DFT results

Calculations on NH₃ adsorbed on (111)-oriented iridium after prior adsorption of 1.2 C₅H₅ groups per nm² (1.61 nm² cell) with optB88-vdW//rev-vdW-DF2 (remark: the same calculation in rev-vdW-DF2 missed its lab check on clean surfaces; the clean surface's cell may differ in width) yield a ΔE_ads relative to the clean surface (positive = weaker adsorption) of 0.26 eV.
With optB88-vdW//rev-vdW-DF2, we obtain for Mo((CH3)3CN)2(N(CH3)2)2 adsorbed on Mo(321) precovered with 7.8 H per nm² (1.67 nm² cell) (remark: the same calculation in rev-vdW-DF2 missed its lab check on clean surfaces; an adsorbed state may be short-lived) a ΔE_ads relative to the clean surface (positive = weaker adsorption) of 0.61 eV.
Calculations on TaI5 adsorbed on Si-terminated TaSi2(10-12) precovered with 6.5 CH3 per nm² (1.53 nm² cell) with r²SCAN+rVV10//rev-vdW-DF2 (remark: the same calculation in rev-vdW-DF2 missed its lab check on clean surfaces; the surface itself rearranges; an adsorbed state may be short-lived; the clean surface was searched harder than the layer; it binds differently on the clean surface) yield a ΔE_ads relative to the clean surface (positive = weaker adsorption) of 1.78 eV.
Calculations on SiH₃CH₃ adsorbed on Si-terminated MnP-structured RhSi(011) (b < a < c) precovered with 8.8 Cl nm⁻² (1.58 nm² cell) with r²SCAN+rVV10//rev-vdW-DF2 (remark: the same calculation in rev-vdW-DF2 missed its lab check on clean surfaces; a pose with a barely broken bond is lower; an adsorbed state may be short-lived; it binds differently on the clean surface) yield a ΔE_ads relative to the clean surface (positive = weaker adsorption) of 0.32 eV.
With rev-vdW-DF2, we obtain for AlH(CH3)2 adsorbed on Al/Sc-terminated Al3Sc(111) precovered with 5.2 I per nm² (1.16 nm² cell) (remark: this method missed its lab check on clean surfaces; an adsorbed state may be short-lived; it binds differently on the clean surface) a ΔE_ads relative to the clean surface (positive = weaker adsorption) of 0.45 eV.
Calculations on Rh(acac)(CO)₂ on the H-precovered Rh(211) slab, 11.2 H nm⁻² (1.78 nm² cell, acac: acetylacetonate) with RPBE//rev-vdW-DF2 (remark: the same calculation in rev-vdW-DF2 missed its lab check on clean surfaces; an adsorbed state may be short-lived) yield a ΔE_ads relative to the clean surface (positive = weaker adsorption) of 1.34 eV.
Calculations on adsorbed CH₃OH on the ruthenium (0001) surface already bearing 1.9 methylcyclopentadienyl groups per square nanometer (1.59 nm² cell) with RPBE//rev-vdW-DF2 (remark: the same calculation in rev-vdW-DF2 missed its lab check on clean surfaces; the clean surface's cell may differ in width) yield a ΔE_ads relative to the clean surface (positive = weaker adsorption) of 0.19 eV.
With rev-vdW-DF2, we obtain for SiH₃Cl on Si-terminated IrSi(011) (cell axes b < a < c) pre-covered with 7.6 Si/nm² (1.57 nm² cell) (remark: this method missed its lab check on clean surfaces; an adsorbed state may be short-lived) a ΔE_ads relative to the clean surface (positive = weaker adsorption) of -0.01 eV.
With RPBE//rev-vdW-DF2, we obtain for SiH3SiHSiH3 adsorbed on Si-terminated CoSi2(111) precovered with 2.7 Me-amd per nm² (1.49 nm² cell, Me-amd: N,N'-dimethylacetamidinate) (remark: the same calculation in rev-vdW-DF2 missed its lab check on clean surfaces; a bond is so stretched that an adsorbate may be little more than its pieces; an adsorbed state may be short-lived; the layer has a lower arrangement that the search missed; the clean surface was searched harder than the layer; the clean surface's cell may differ in width) a ΔE_ads relative to the clean surface (positive = weaker adsorption) of 2.22 eV.
With rev-vdW-DF2, we obtain for Co(CO)2 adsorbed on Al/Co-terminated CoAl(110) precovered with 13.2 Al per nm² (0.91 nm² cell) (remark: this method missed its lab check on clean surfaces; a ligand is bound by another atom than usual) a ΔE_ads relative to the clean surface (positive = weaker adsorption) of -0.73 eV.